Computed values

We ran rev-vdW-DF2 on cyclo[CH(SiCl3)CHCHCHCH] adsorbed on Si-terminated hexagonal MoSi2(10-11) and found that its minimum adsorbate–surface C–Si distance is 1.94 angstrom, its d$_{max}$(Cl-Si) within the adsorbate is 2.06 angstrom, its r(Si–C) within the adsorbate is 1.87 angstrom and its r$_{max}$(C–C), adsorbate-internal bonds is 1.56 angstrom.

We ran rev-vdW-DF2 on c-C(CH$_{2}$CH$_{3}$)(SiCl$_{3}$)CHCHCHCH on NiSi(111) with mixed Ni/Si termination and found that its minimum adsorbate–surface C–Si distance is 1.90 angstrom, its minimum adsorbate–surface C–Ni distance is 2.11 angstrom, its r$_{max}$(C–C), adsorbate-internal bonds is 1.56 angstrom, its r(C–Si) within the adsorbate is 1.93 angstrom and its r(Si–Cl) within the adsorbate is 2.06 angstrom.

We ran rev-vdW-DF2 on CH3 adsorbed on bare C54-TiSi2(001) (coverage 0.64 per nm², intact) (remark: the thin slab distorts; the surface is metastable, as it has a lower form) and found that its shortest C-Si bond length between adsorbate and surface is 1.96 angstrom.

When cyclo[CH(SiI$_{3}$)CHCHCHCH](ads) on TaSi$_{2}$(10$\bar{1}$2), Si-terminated is calculated with rev-vdW-DF2, the minimum adsorbate–surface C–Si distance is 1.93 angstrom, the minimum adsorbate–surface C–Ta distance is 2.55 angstrom, the d$_{max}$(I-Si) within the adsorbate is 2.47 angstrom, the r(Si–C) within the adsorbate is 1.88 angstrom and the r$_{max}$(C–C), adsorbate-internal bonds is 1.56 angstrom.

When Co/Si-terminated CoSi(100) with adsorbed CH$_{3}$C(CH)NCCH is calculated with rev-vdW-DF2, the minimum adsorbate–surface C–Si distance is 1.88 angstrom, the minimum adsorbate–surface C–Co distance is 1.90 angstrom, the r$_{max}$(C–C), adsorbate-internal bonds is 1.51 angstrom and the d$_{max}$(C-N) within the adsorbate is 1.32 angstrom.

When Co/Si-terminated CoSi$_{2}$(110) with adsorbed CH$_{2}$CH is calculated with rev-vdW-DF2, the minimum adsorbate–surface C–Si distance is 1.87 angstrom, the minimum adsorbate–surface C–Co distance is 2.07 angstrom, the d$_{max}$(C-H) within the adsorbate is 1.10 angstrom and the d_C–C of the adsorbed species is 1.41 angstrom.

We ran rev-vdW-DF2 on CH$_{3}$CHCHN(CH$_{2}$)CH$_{2}$ adsorbate on NiSi$_{2}$(111), Si-terminated and found that its minimum adsorbate–surface C–Si distance is 1.99 angstrom, its d$_{max}$(C-N) within the adsorbate is 1.47 angstrom and its r$_{max}$(C–C), adsorbate-internal bonds is 1.52 angstrom.